Simulation summary

| formula | symmetry | case | functional | remark | WF [eV] |
|---|---|---|---|---|---|
| IrAlO4 | No. 65 | (100)-oriented surface, film 12.4 angstroms in thickness | r2SCAN | - | 7.43 |
| TiTaMoAl | No. 99 | (110)-oriented surface, film 6.9 angstroms in thickness | HSE06 | - | 4.75 |
| Nb5S2 | I4/mmm | (110) surface, 4.7 Å film | PBEsol | - | 4.02 |
| ZrIr2In | No. 139 | (100)-oriented surface, film 6.4 angstroms in thickness | HSE12s+SOC | - | 4.15 |
| PdNiSn2 | No. 164 | (10-10)-oriented surface, film 6.9 angstroms in thickness | HSE06 | doubtful | 4.24 |
| BaPdIn | No. 189 | (10-10)-oriented surface, film 20.1 angstroms in thickness | optB88-vdW | - | 1.34 |
| LaCuGa | No. 189 | (10-10)-oriented surface, film 18.2 angstroms in thickness | optB86b-vdW | - | 3.00 |
| ordered Sc2In0.5Al0.5 | - | (11-20)-oriented film, ≈7 Å thick, Al → Cd substitution at the outermost Al sites | LDA | - | 4.00 |